DFT results

At the RPBE against the same mixture relaxed again level, monoclinic Y₄Al₂O₉ (compare: mixture) shows an energy in RPBE above the mixture of its competing phases of -27 meV per atom.